Computed values

WC run on Cu4ZnHgSn2Se6Te2 (Cm), +3% uniaxial strain along [010] finished: calculated band gap = 0.00 eV
hybrid DFT (HSE06) run on KLiWO4 (I-4) finished: calculated smallest direct gap = 6.438 eV
DFT (PBEsol) run on Rb2VBr5 (I4mm, #107), -0.8% uniaxial strain along [001] finished: spin polarisation near the Fermi level = 100 %, largest spin moment on one atom = 1.864 μB, energy relative to the unstrained cell = 0.058 meV/atom, uniaxial stress, positive in tension = -0.063 GPa
DFT (PBEsol) run on Pt3NiZn (Cmcm), no spin finished: density of states within about 0.2 eV of the Fermi level = 1.145 states/eV per atom, energy relative to the ferromagnetic start = 21.73 meV per Ni atom
HSE06+BSE run on alpha-cristobalite SiO2, +2.25% shear strain between [001] and [100] finished: binding energy of the lowest direct exciton = 1.260 eV, refractive index at 589 nm with excitons = 1.524; vs experiment: unstrained SiO2 (low-cristobalite, P41212): refractive index = 1.484 (at 589 nm, 298 K, synthetic, mean index, white light, immersion); unstrained SiO2 (α-quartz, P3121): exciton binding energy = 0.6 eV (single crystal, approximate, absorption edge minus first exciton peak)
DFT (r2SCAN) run on KNaPuCl6 (Cm, #8) (remark: doubtful: it includes the strain energy of another functional's geometry) finished: formation energy = -2.12 eV/atom
DFT (PBEsol) run on Al3Ga4P6As (R3m, #160) finished: calculated smallest direct gap = 1.337 eV
MS1 run on HfSnPtSe6 (P3m1, #156) finished: hole mass (harmonic mean over directions) = 0.931 m_e
mBEEF run on scheelite-type BaWO4 (I41/a), +2.25% shear strain between [001] and [110] (remark: doubtful) finished: hole mass (harmonic mean over directions) = 3.415 m_e
DFT (r2SCAN) run on Cs3H2F (Immm, #71) finished: formation energy = -1.13 eV/atom
SOGGA run on CdHg2ZnTe4 (I-4) finished: formation energy = -0.23 eV/atom
DFT (r2SCAN) run on InAl7As7P (Cm, #8) finished: calculated band gap = 1.67 eV
DFT (r2SCAN) run on ZnHg2SSe2 (P3m1, #156) finished: volume = 21.2 Å³/atom
PET-OMat-S (machine-learned potential) run on Nb3Co8Pt (P3m1, #156) (remark: without LO-TO splitting) finished: highest zone-center phonon frequency = 355 cm-1
DFT-LDA run on SiSSe (P21/c, #14), -1% uniaxial strain along [001] (remark: doubtful) finished: mean electron effective mass = 0.61 m_e
r2SCAN+rVV10 run on ZrTiWTe6 (P-31m, #162) finished: density of states within about 0.4 eV of the Fermi level = 0.475 states/eV per atom, energy relative to the P312 order = -2.160 meV/atom
HSE06+D3(BJ) run on Bi2Te3-type In2Te3 (R-3m), at 2 GPa finished: density of states within about 0.2 eV of the Fermi level = 0.166 states/eV per atom
DFT (PBEsol) run on L12 PdCu3 (Pm-3m), +2% uniaxial strain along [001] finished: density of states within about 0.2 eV of the Fermi level = 0.382 states/eV per atom, mean Fermi velocity = 6.881 10⁵ m/s, energy relative to the unstrained cell = 1.531 meV/atom, uniaxial stress, positive in tension = 2.129 GPa
DFT (PBEsol) run on Rh4Zn3Sn (I4/mmm, #139) finished: volume = 13.9 Å³/atom
OFR2 run on TaWS2Te2 (P3m1, #156), -2.4% biaxial strain in the (0001) plane finished: calculated band gap = 0.00 eV
DFT (PBEsol) run on Mg2Ga2O5 (P63/mmc, #194) finished: elastic constant C33 = 260.4 GPa, elastic constant C44 = 45.80 GPa, median energy of the optical transitions = 8.806 eV, Poisson's ratio (Hill average) = 0.370, longitudinal speed of sound in a polycrystal = 7.002 km/s, transverse speed of sound in a polycrystal = 3.176 km/s
DFT (r2SCAN) run on Mn2CoAl (F-43m, #216), +1.5% biaxial strain in the (110) plane finished: net magnetic moment = 2.00 μB/atom; vs experiment: unstrained Mn2CoAl (inverse Heusler, F-43m): saturation moment per atom = 0.5 μB
r2SCAN+D3(BJ) run on In7GaSe4S4 (P3m1, #156) finished: mean electron effective mass = 0.19 m_e
OFR2 run on Sc4S3 (Cmmm), +3.38% shear strain between [010] and [100] finished: density of states within about 0.2 eV of the Fermi level = 0.515 states/eV per atom